Simulation summary

Compound & Case & Functional & Remark & Thermodynamic transition level ε(+2/+1) relative to the 4H-SiC valence band maximum [eV] \\
\hline
O-site N near the boundary between SiO2 and polar-face 4H-SiC & 0.9 Å into the a-SiO2 from interface 1, (0001) Si face of 4H-SiC in contact with SiO2, bonded to 2 Si & HISS & one site in one model; one charge is only metastable; its rebonding leaves an atom further out short of a bond; not converged with the cell's size; the same calculation in HSE06 missed its lab check & -0.15 \\